Calculated properties

Sr2NiGe3 (Pmm2, no. 25) by r²SCAN -> calculated energy gap 0.00 eV
Ba2MgAl3Ge4 (P-4m2, no. 115) by r²SCAN -> shear modulus 28.5 GPa, Young's modulus of elasticity 72.9 GPa, Poisson's ratio (μ) 0.28, D_calc 4.76 g/cm^3, bulk modulus (K) 55.2 GPa, elastic anisotropy (universal index) 1.4
NbRu (Pmma, no. 51) by r²SCAN -> first-neighbor distance r(Nb–Ru) 2.62 Å, nearest-neighbour spacing d(Nb–Nb) 2.69 Å
Au4Al (Cmmm, no. 65) by r²SCAN -> plasma energy ħω_p 7.37 eV, r.m.s. Fermi speed 12.0 ×10⁵ m/s, electrical resistivity times electron MFP 11.2 ×10⁻¹⁶ Ω m², ω_p,min 7.06 eV, maximum plasma frequency 7.73 eV, resistivity–mean free path product along the best axis 10.9 ×10⁻¹⁶ Ω m²
Zr2Rh3Cd (P-3m1, no. 164) by r²SCAN -> ε″ (interband, 3 eV) 16, ε″ (interband, 5 eV) 12
LiPb2SbSe4 (Imma, no. 74), 121Sb Mössbauer spectrum by r²SCAN+rVV10 -> Sb isomer shift δ (vs. InSb) -7.27 mm/s, Sb quadrupole interaction eQV_zz 2.98 mm/s, main component V_zz of the EFG tensor at Sb -6.79 ×10²¹ V/m², asymmetry parameter η of the Sb EFG tensor 0.08
Mg2Au8Al (Immm, no. 71) by r²SCAN -> lightness in the CIE L*a*b* color space 88, CIELAB a* 2, CIELAB b* 3, chroma (C*_ab) 4
V4O5F7 (P1, no. 1) by r²SCAN+U -> hole mass along an axis tilted 9° from [11−1] 18 m₀, hole mass along an axis tilted 20° from [011] 39 m₀